Calculated properties

We ran HISS on the (001) surface of Cs2IrOCl5 (Cmcm) (12.9 Å film) and found that its calculated band gap is 3.4 eV. When the (10-10) surface of Zr3CoNi2Al3 (P-62m) (11.7 Å film) is calculated with HSE06, the density of states within about 0.2 eV of the Fermi level is 0.529 states/eV per atom. We ran optPBE-vdW on Co2Cu5 (100) (C2/m) (8.2 Å film) and found that its work function is 4.8 eV. When BaScAgSe3 (P21/m) is calculated with SCAN+rVV10 (remark: doubtful: it includes the strain energy of another functional's geometry), the formation energy is -1.7 eV per atom.